orthorhombic Ni4IrZn3 in #51 by r2SCAN meta-GGA -> interband ε2 at 0.5 eV 116, interband ε2 at 0.75 eV 82, interband ε2 at 1 eV 55, interband ε2 at 1.25 eV 47, interband ε2 at 1.5 eV 38, interband ε2 at 2 eV 22
orthorhombic Zr2Ir5Sn in #55 by r2SCAN meta-GGA -> interband ε2 at 3 eV 27, interband ε2 at 5 eV 12
cubic CuPt4Se8 in #216 by r2SCAN meta-GGA -> interband ε2 at 0.5 eV 4.8, interband ε2 at 0.75 eV 0.69, interband ε2 at 1 eV 4.4, interband ε2 at 1.25 eV 7.4, interband ε2 at 1.5 eV 12, interband ε2 at 2 eV 13
Sr2Pt4Ga3P in P-4m2 by r2SCAN meta-GGA -> interband ε2 at 0.5 eV 38, interband ε2 at 0.75 eV 42, interband ε2 at 1 eV 30, interband ε2 at 1.25 eV 32, interband ε2 at 1.5 eV 30, interband ε2 at 2 eV 16
Cu6AgGa in P-6m2 by r2SCAN meta-GGA -> interband ε2 at 3 eV 7.8, interband ε2 at 5 eV 5.7
tetragonal Ba2Ca2Sb2F in #139 by r2SCAN+rVV10 -> interband ε2 at 3 eV 8.6, interband ε2 at 5 eV 7.2
tetragonal Ta2WB2 in #127 by r2SCAN meta-GGA -> interband ε2 at 3 eV 19, interband ε2 at 5 eV 14
Pd2AlBi in P4/mmm by r2SCAN meta-GGA -> interband ε2 at 0.5 eV 52, interband ε2 at 0.75 eV 32, interband ε2 at 1 eV 22, interband ε2 at 1.25 eV 17, interband ε2 at 1.5 eV 22, interband ε2 at 2 eV 24
trigonal BaCaPd2Zn2 in #164 by r2SCAN meta-GGA -> interband ε2 at 0.5 eV 57, interband ε2 at 0.75 eV 33, interband ε2 at 1 eV 19, interband ε2 at 1.25 eV 18, interband ε2 at 1.5 eV 23, interband ε2 at 2 eV 14
cubic InTe in #225 by r2SCAN+rVV10 -> interband ε2 at 0.5 eV 0.00, interband ε2 at 0.75 eV 0.00, interband ε2 at 1 eV 0.00, interband ε2 at 1.25 eV 0.00, interband ε2 at 1.5 eV 0.01, interband ε2 at 2 eV 3.6
tetragonal Rh4AgIn5 in #123 by r2SCAN meta-GGA -> interband ε2 at 3 eV 9.8, interband ε2 at 5 eV 9.3
cubic W in #229 by r2SCAN meta-GGA -> interband ε2 at 0.5 eV 16, interband ε2 at 0.75 eV 27, interband ε2 at 1 eV 20, interband ε2 at 1.25 eV 16, interband ε2 at 1.5 eV 18, interband ε2 at 2 eV 25